* Al₃Ga₃As₅Sb (Cm, monoclinic), -1% biaxial strain in the (001) plane: mBJ electron band mass 0.16 mₑ